DFT results

Within r2SCAN, monoclinic RbH$_{2}$PO$_{4}$ in P2$_{1}$/c, monoclinic is found to have an elastic modulus c$_{11}$ of 34.8 GPa, an elastic modulus c$_{12}$ of 15.5 GPa, an elastic modulus c$_{13}$ of 19.0 GPa, an elastic modulus c$_{22}$ of 33.5 GPa, an elastic modulus c$_{23}$ of 23.8 GPa and an elastic modulus c$_{33}$ of 68.3 GPa.

tetragonal TiW$_{2}$Ir$_{9}$ in P4/mmm, tetragonal was studied in r2SCAN, where its elastic modulus c$_{11}$ equals 599 GPa, its elastic modulus c$_{12}$ equals 233 GPa, its elastic modulus c$_{13}$ equals 233 GPa, its elastic modulus c$_{33}$ equals 592 GPa, its elastic modulus c$_{44}$ equals 268 GPa and its elastic modulus c$_{66}$ equals 277 GPa.

CsLi2(NH2)3 in Cmcm was studied in r2SCAN+rVV10, where its elastic modulus c$_{44}$ equals 6.3 GPa, its elastic modulus c$_{55}$ equals 0.2 GPa and its elastic modulus c$_{66}$ equals 14.8 GPa.

Within r2SCAN+rVV10, orthorhombic CsGaCl$_{4}$ in Pnma, orthorhombic is found to have an elastic modulus c$_{11}$ of 20.3 GPa, an elastic modulus c$_{12}$ of 11.6 GPa, an elastic modulus c$_{13}$ of 9.4 GPa, an elastic modulus c$_{22}$ of 23.7 GPa, an elastic modulus c$_{23}$ of 7.5 GPa and an elastic modulus c$_{33}$ of 19.9 GPa.

tetragonal SrIrAuGa$_{2}$ in P4/nmm, tetragonal was studied in r2SCAN, where its elastic modulus c$_{11}$ equals 140 GPa, its elastic modulus c$_{12}$ equals 57.6 GPa, its elastic modulus c$_{13}$ equals 95.3 GPa, its elastic modulus c$_{33}$ equals 134 GPa, its elastic modulus c$_{44}$ equals 29.2 GPa and its elastic modulus c$_{66}$ equals 8.7 GPa.

Within r2SCAN, tetragonal YRuSi$_{3}$ in I4mm, tetragonal is found to have an elastic modulus c$_{11}$ of 185 GPa, an elastic modulus c$_{12}$ of 93.8 GPa, an elastic modulus c$_{13}$ of 96.3 GPa, an elastic modulus c$_{33}$ of 229 GPa, an elastic modulus c$_{44}$ of 63.6 GPa and an elastic modulus c$_{66}$ of 60.4 GPa.

monoclinic Rb$_{2}$Cu$_{2}$Si$_{8}$O$_{19}$ in P2$_{1}$/m, monoclinic was studied in r2SCAN, where its elastic modulus c$_{46}$ equals -3.5 GPa.

monoclinic Ba$_{3}$Cu$_{4}$Si$_{2}$ in C2/m, monoclinic was studied in r2SCAN, where its elastic modulus c$_{44}$ equals 20.2 GPa, its elastic modulus c$_{55}$ equals 15.4 GPa, its elastic modulus c$_{66}$ equals 12.6 GPa, its elastic modulus c$_{15}$ equals -8.4 GPa, its elastic modulus c$_{25}$ equals 0.7 GPa and its elastic modulus c$_{35}$ equals 1.7 GPa.

Within r2SCAN+U, Bi12FeO20 in I222 is found to have an elastic modulus c$_{44}$ of 17.9 GPa, an elastic modulus c$_{55}$ of 20.4 GPa and an elastic modulus c$_{66}$ of 26.8 GPa.

monoclinic FePd$_{6}$ in C2/m, monoclinic was studied in r2SCAN, where its elastic modulus c$_{44}$ equals 90.5 GPa, its elastic modulus c$_{55}$ equals 56.9 GPa, its elastic modulus c$_{66}$ equals 90.4 GPa, its elastic modulus c$_{15}$ equals -26.0 GPa, its elastic modulus c$_{25}$ equals -2.0 GPa and its elastic modulus c$_{35}$ equals 28.2 GPa.

Within r2SCAN, K2NaCo(CN)6 in P21/c is found to have an elastic modulus c$_{46}$ of 0.5 GPa.

Al2GeTe4 in I-4 was studied in r2SCAN+rVV10 (remark: elastically unstable), where its elastic modulus c$_{16}$ equals 2.2 GPa.

orthorhombic PdCr$_{2}$O$_{6}$ in Pnnm, orthorhombic was studied in r2SCAN+U, where its elastic modulus c$_{44}$ equals 107 GPa, its elastic modulus c$_{55}$ equals 67.5 GPa and its elastic modulus c$_{66}$ equals 106 GPa.

Within r2SCAN, Cr2Ru in Fd-3m is found to have an elastic modulus c$_{11}$ of 408 GPa, an elastic modulus c$_{12}$ of 208 GPa and an elastic modulus c$_{44}$ of 150 GPa.

Within r2SCAN, trigonal CaAu$_{2}$ZnGa$_{2}$ in P$\bar{3}$m1, trigonal is found to have an elastic modulus c$_{11}$ of 158 GPa, an elastic modulus c$_{12}$ of 98.1 GPa, an elastic modulus c$_{13}$ of 39.6 GPa, an elastic modulus c$_{33}$ of 89.1 GPa, an elastic modulus c$_{44}$ of 15.1 GPa and an elastic modulus c$_{14}$ of 6.0 GPa.

hexagonal Gd$_{2}$CI in P6$_{3}$/mmc, hexagonal was studied in r2SCAN, where its elastic modulus c$_{11}$ equals 136 GPa, its elastic modulus c$_{12}$ equals 37.5 GPa, its elastic modulus c$_{13}$ equals 34.6 GPa, its elastic modulus c$_{33}$ equals 116 GPa and its elastic modulus c$_{44}$ equals 40.8 GPa.

trigonal YAgS$_{2}$ in P3m1, trigonal was studied in r2SCAN, where its elastic modulus c$_{11}$ equals 111 GPa, its elastic modulus c$_{12}$ equals 46.0 GPa, its elastic modulus c$_{13}$ equals 45.9 GPa, its elastic modulus c$_{33}$ equals 95.8 GPa, its elastic modulus c$_{44}$ equals 6.6 GPa and its elastic modulus c$_{14}$ equals 0.8 GPa.

monoclinic CoGaSn in C2/m, monoclinic was studied in r2SCAN, where its elastic modulus c$_{46}$ equals 22.0 GPa.

Within r2SCAN, orthorhombic TaMoCN in Imm2, orthorhombic is found to have an elastic modulus c$_{44}$ of 246 GPa, an elastic modulus c$_{55}$ of 236 GPa and an elastic modulus c$_{66}$ of 271 GPa.

Within r2SCAN, tetragonal YAuIn$_{3}$ in I4mm, tetragonal is found to have an elastic modulus c$_{11}$ of 106 GPa, an elastic modulus c$_{12}$ of 57.3 GPa, an elastic modulus c$_{13}$ of 45.0 GPa, an elastic modulus c$_{33}$ of 134 GPa, an elastic modulus c$_{44}$ of 24.2 GPa and an elastic modulus c$_{66}$ of 29.9 GPa.

Within r2SCAN, Cs2U3O8(TeO3)2 in P-1 is found to have an elastic modulus c$_{24}$ of 9.4 GPa, an elastic modulus c$_{25}$ of 1.8 GPa, an elastic modulus c$_{26}$ of -1.1 GPa, an elastic modulus c$_{34}$ of 17.7 GPa, an elastic modulus c$_{35}$ of 1.8 GPa and an elastic modulus c$_{36}$ of 7.5 GPa.

Mg5Zn6 in Cmmm was studied in r2SCAN, where its elastic modulus c$_{44}$ equals 21.4 GPa, its elastic modulus c$_{55}$ equals 30.5 GPa and its elastic modulus c$_{66}$ equals 55.9 GPa.

tetragonal CaSc$_{2}$Ga$_{3}$ in P4/mmm, tetragonal was studied in r2SCAN, where its elastic modulus c$_{11}$ equals 79.5 GPa, its elastic modulus c$_{12}$ equals 55.9 GPa, its elastic modulus c$_{13}$ equals 56.2 GPa, its elastic modulus c$_{33}$ equals 89.1 GPa, its elastic modulus c$_{44}$ equals 58.2 GPa and its elastic modulus c$_{66}$ equals 62.7 GPa.

Ba2(C2O4)2·7H2O in C2/c was studied in r2SCAN+rVV10, where its elastic modulus c$_{46}$ equals 1.3 GPa.